Simulation summary

[r2SCAN] TaLu6O12 (R-3, rhombohedral), -2% equibiaxial strain in (0001): volume = 13 Å³/atom
[PBEsol] Al2FeSc (Cmcm, orthorhombic), ferromagnetic order: magnetic moment = 0.0 μB/atom
[PBEsol] PdHf2O (Cmcm, orthorhombic), at the lattice parameters of Hf2PdN: density of states within about 0.2 eV of the Fermi level = 0.359 states/eV per atom
[PBEsol] Li2InGaSe2Te2 (C2): computed band gap = 1.7 eV